First-principles data

[LAK] TiAg2Al (P4/mmm, No. 123): density of states within about 0.2 eV of the Fermi level = 0.479 states/eV per atom, mean Fermi velocity = 6.180 10⁵ m/s, largest spin moment on one atom = 0.952 μB
[r2SCAN meta-GGA] Pb4As2O (I4mm, No. 107) (remark: without LO-TO splitting): top optical phonon = 313 cm⁻¹